Simulation summary

We ran PBEsol ΔSCF on r²SCAN+rVV10 geometries on a C atom (in C9H24HfN3; bonded to 2 H, N and C; one of 3 alike) of the adsorbed product of the step O-H* + Hf(NEtMe)4 → O-Hf(NEtMe)3* + HNEtMe on amorphous SiO2 with 4.1 OH per nm² (coverage 0.69 per nm²) (remark: its lab check passed, but had no case like this; one small patch, and a learned potential made the glass; the surface is metastable, as it has a lower form; the product may have lower forms) and found that its core-level C 1s binding energy (from the vacuum level of the adsorbate-free surface, calibrated to one measured line) is 291.10 eV.
When a C atom (in CH3; bonded to 3 H, and to 3 Mo of the surface) of reacted AlMe2(OiPr) (split into C4H10AlO (on Mo and O) and CH3 (on Mo)) on p(2×1)-O/Mo(110) (0.5 ML, threefold hollow) (coverage 0.89 × 10¹⁴ cm⁻²) is calculated with RPBE ΔSCF on r²SCAN+rVV10 geometries (remark: its lab check passed, but had no case like this; other products may be lower), the core-level C 1s binding energy (from the Fermi level, calibrated to one measured line) is 283.91 eV.